First-principles data

r2SCAN+rVV10 run on OH-terminated amorphous SiO2 (4.1 OH nm⁻²), band of the O-H stretch of weakly hydrogen-bonded OH bonded to Si (2 modes per cell) at the reacting site before the step O-H* + O-HfCl3* → (O)2HfCl2* + HCl (earlier: HfCl4 binds at O-H and loses Cl as HCl), 1.5 nm² cell (remark: such values missed their lab check in r2SCAN+rVV10; one small patch, and a learned potential made the glass) finished: intensity-weighted average harmonic wavenumber = 3728 cm-1, harmonic frequency ω of the deuterated analog (D for H) = 2715 cm-1
PBEsol run on Si(001)-2×1 surface without adsorbates, band of the antisymmetric Si-H stretch of SiH3 bonded to Ge (2 modes per cell) at the reacting site after the step SiH4(g) → SiH3* + H* (at neighbouring atoms of two dimers in one row (bare Si and bare Ge)), 2.4 nm² cell (remark: the product may have lower forms) finished: intensity-weighted average harmonic wavenumber = 2161 cm-1